Computed values

AlCu2GaSe4 (I-42m, tetragonal) / r²SCAN (remark: without LO-TO splitting) / highest phonon wavenumber at q = 0 (without LO–TO splitting) 365 1/cm
Ca2Ge2NiRu (P-4m2, tetragonal) / r²SCAN / volume 20 Å^3/atom
ScSiY (P4/nmm, tetragonal) / MACE-MPA-0 (machine-learned potential) (remark: without LO-TO splitting) / highest phonon wavenumber at q = 0 (without LO–TO splitting) 245 1/cm
ferroelectric orthorhombic HfO2 / r²SCAN / softest optical mode frequency at q = 0 (negative if unstable) 124.5 1/cm / κ_l,avg (300 K) 11.46 W/mK / average lattice thermal conductivity of the isotopically pure crystal at 300 K 11.49 W/mK; vs experimental value: HfO2 (monoclinic, P21/c): thermal conductivity 1.14 W/(m K)